{"compound": "monoclinic Ra₂Pd₂AuTl(11-2) slab", "space_group": "Cm", "method": "DFT (r2SCAN)", "surface energy σ [J m-2]": 0.52}